Simulation summary

1. Fe<sub>2</sub>Al<sub>3</sub>Ga (C2): r²SCAN (remark: doubtful) m<sub>e</sub>* 3.18 m₀